formula  space group  method  remark  result
BaZnGeO4  P63  r2SCAN + spin-orbit coupling  -  r2SCAN gap with the coupling 3.63 eV
ScMgPdIn  F-43m  r2SCAN  -  electrons per atom (filled shells, Sc 3d) 2.0; band centre from the Fermi level (filled shells, Sc 3d) -1.72 eV; electrons per atom (filled shells, Pd 4d) 9.3; band centre from the Fermi level (filled shells, Pd 4d) -3.34 eV; electrons per atom (filled shells, In 5s) 1.3; band centre from the Fermi level (filled shells, In 5s) -6.36 eV
orthorhombic manganese tetrathiomolybdate  Cmm2, orthorhombic  r2SCAN+rVV10  elastically unstable  density 4.36 g/cm³
hexagonal In3 Pd1 Rh1 Ti3  P-6, hexagonal  r2SCAN  -  permittivity at 633 nm (ε1) -0.38; permittivity at 633 nm (ε2) 21